Interstitial B in Pd5Al2Si (Pbam) was studied in r²SCAN, where its binding energy E_b of one inserted B atom equals -1.73 eV, its partial atomic volume of a single added B atom equals 14.5 Å³ and its M_tot(host cell + one B atom) − M_tot(host cell) equals 0.00 μ_B.